First-principles data

Q: What does PET-OMAD-S (machine-learned potential) give for orthorhombic VAu (space group No. 51) (on the lattice of VPt) (remark: without LO-TO splitting)?
A: The highest phonon wavenumber at q = 0 (without LO–TO splitting) is 301 1/cm.

Q: What does WC give for tetragonal PbVO2H (space group No. 123) (remark: not the ground state)?
A: The density of electronic states g(E) within roughly 0.2 eV on either side of the Fermi level is 0.491 states/eV per atom, the spin polarisation in the vicinity of the Fermi level is 64.12 % and the highest spin magnetic moment among all atomic sites is 1.362 μ_B.